DFT results

According to DFT-r2SCAN, the V_Hf^0 defect (site 2 of 3) in trigonal Hf10Ge7 (space group P-31m) (34-atom cell, Ge-rich) has a ΔEf of 0.83 eV.

At the DFT-PBEsol level, a two-dimensional (2D) nanosheet of monoclinic InTaOBr4 (space group C2) (2 layers) shows an ionisation energy of 6.20 eV.